Computed values

| formula | symmetry | system | theory | remark | result |
|---|---|---|---|---|---|
| Ru$_6$Pt | C2/m | (100) facet, 13.3 Å thick film | DFT-HSE06 | - | work function 4.65 eV |
| Mg$_3$Ge$_2$ | P4$_3$2$_1$2 | Si substituting for Ge ($\mathrm{Si_{Ge}}$), 1/16 substitution | DFT-HSE06 | doubtful: it includes the strain energy of another functional's geometry | substitution energy 0.32 eV |
| Ca3Pd2Sn3 | C2/m | (010) surface, 11.5 Å film | DFT-PBEsol | - | mean distance to the nearest neighbour 2.804 Å; distance between the film's outermost nuclei 9.479 Å; shortest distance between two atoms 2.608 Å |
| LiMgBN$_2$ | I$\bar{4}$m2 | (100) facet, 3.8 Å thick film | DFT-r2SCAN | - | surface energy 0.73 J/m2 |
| Ti$_3$MnPd$_4$ | P4/mmm | neutral Ti vacancy ($\mathrm{V_{Ti}}$) (8-fold site), 32-atom supercell, elemental reference states | SevenNet-0 (machine-learned potential) | - | formation energy 1.58 eV |
| Ba3CaNi | R-3m | Cu substituting for Ni, 1 in 7 | DFT-PBEsol | - | lattice constant a 8.589 Å; lattice constant c 10.50 Å; mean distance from the doped site to its 6 nearest neighbours 3.127 Å; change in volume per atom 1.291 % |
| tetragonal SrTiO3 | I4/mcm | Co substituting for Ti, 1 in 8 | DFT-r2SCAN | - | lattice constant a 5.512 Å; lattice constant c 7.815 Å; mean distance from the doped site to its 6 nearest neighbours 1.951 Å; change in volume per atom -0.354 % |
| MgLa$_2$ | P4/mmm | - | DFT-PBEsol | - | density of states within about 0.2 eV of the Fermi level 1.244 states/eV per atom |
| Cs$_2$TeI$_4$ | I4/mmm | neutral I vacancy ($\mathrm{V_{I}}$), 28-atom simulation cell | DFT (LDA) | - | net spin moment of the cell 1 μB; largest spin moment on one atom 0.647 μB |
| pyrite-type plumbic oxide | - | Pt substituting for Pb ($\mathrm{Pt_{Pb}}$), 1/8 substitution | HSE03 | - | computed gap between filled and empty levels 0.044 eV |
| Sc$_2$GeSb$_2$Te$_7$ | P$\bar{3}$m1 | Br substituting for Te ($\mathrm{Br_{Te}}$) (next to 3 Sc), 1/21 substitution | DFT-HSE06 | doubtful: the moment doesn't fit the electron count, so bands are partly filled on this k-mesh | computed widest gap near the Fermi level 0.310 eV; computed gap between filled and empty levels 0.000 eV; net spin moment of the cell 0.500 μB; largest spin moment on one atom 0.097 μB |
| Mg2PdAl | P63/mmc | (11-20) surface, 10.9 Å film | v2-sregTM | - | density of states within about 0.2 eV of the Fermi level 0.507 states/eV per atom |
| Mg$_2$Sc$_2$MnS$_6$ | C2/m | - | DFT-PBEsol | - | formation energy -1.52 eV/atom |
| Au$_8$Al$_3$ | R$\bar{3}$c | Ge substituting for Al ($\mathrm{Ge_{Al}}$) (site 3 of 3), 1/12 substitution | DFT-PBEsol | - | substitution energy 1.47 eV |
| CdO | I4/mcm | (110) surface, 10.8 Å film | DFT-HSE06 | - | electron affinity 4.16 eV |
| Zn$_5$SeTe$_4$ | I$\bar{4}$m2 | Ga substituting for Zn ($\mathrm{Ga_{Zn}}$) (site 2 of 3), 1/15 substitution | DFT-r2SCAN | - | lattice constant a 4.284 Å; lattice constant c 30.22 Å; mean distance from the doped site to its 4 nearest neighbours 2.757 Å; change in volume per atom 1.419 % |